Simulation summary

Ti6Ta2CN7 [R-3m] by DFT-r2SCAN → shear modulus G 196 GPa, Young's modulus 483 GPa
GeAs2Te4 [#166] by r²SCAN+rVV10 → shear modulus G 28 GPa, Young's modulus 69 GPa
brannerite-type cadmium metavanadate [#12] by r²SCAN+D4 → shear modulus G 48 GPa, Young's modulus 124 GPa
LaTi7O12 [#1] by r²SCAN+U → shear modulus G 73 GPa, Young's modulus 194 GPa
LiAuSn [#194] by DFT-r2SCAN → shear modulus G 18 GPa, Young's modulus 49 GPa
ordered Zr0.5Ti0.5 [#187] by DFT-r2SCAN → shear modulus G 47 GPa, Young's modulus 121 GPa
triiron nitride (Fe3N) [#20] by DFT-r2SCAN → shear modulus G 76 GPa, Young's modulus 198 GPa; vs lab value: Fe3N (ε, P6322): shear modulus = 78 GPa, Young's modulus = 203 GPa
CsInO2 [#61] by DFT-r2SCAN → shear modulus G 18 GPa, Young's modulus 49 GPa
Pt3IrS8 [P2/m] by DFT-r2SCAN → shear modulus G 32 GPa, Young's modulus 81 GPa
potassium bismuthate (KBiO3) [#167] by DFT-r2SCAN → shear modulus G 61 GPa, Young's modulus 153 GPa
Cs2CdGeSe4 [#15] by r²SCAN+rVV10 → shear modulus G 8 GPa, Young's modulus 23 GPa
BaSr2PbTe4 [#65] by DFT-r2SCAN → shear modulus G 21 GPa, Young's modulus 53 GPa
MgZn2N2 [#164] by DFT-r2SCAN → shear modulus G 66 GPa, Young's modulus 172 GPa
ordered Ga0.2Al0.8N [#160] by DFT-r2SCAN → shear modulus G 128 GPa, Young's modulus 319 GPa
Zn3Se2S [#9] by DFT-r2SCAN → shear modulus G 32 GPa, Young's modulus 83 GPa
Cs2S2O5 [#11] by r²SCAN+rVV10 → shear modulus G 13 GPa, Young's modulus 33 GPa
CoTiSe [#160] by DFT-r2SCAN → shear modulus G 25 GPa, Young's modulus 70 GPa
Mg3ZnO4 [Cm] by r²SCAN+rVV10 → shear modulus G 46 GPa, Young's modulus 124 GPa
Ba4Zn4Sn19 [I-43m] by r²SCAN+rVV10 → shear modulus G 25 GPa, Young's modulus 63 GPa
Be2ZnAs2 [#115] by DFT-r2SCAN → shear modulus G 44 GPa, Young's modulus 110 GPa
Cs5RbIn2Bi2As2 [#12] by r²SCAN+rVV10 → shear modulus G 6 GPa, Young's modulus 17 GPa
La2Cu2O5 [#55] by r²SCAN+U → shear modulus G 51 GPa, Young's modulus 138 GPa
ScTiPd3 [#107] by DFT-r2SCAN → shear modulus G 42 GPa, Young's modulus 115 GPa
PbBi2 [#164] by r²SCAN+rVV10 → shear modulus G 13 GPa, Young's modulus 35 GPa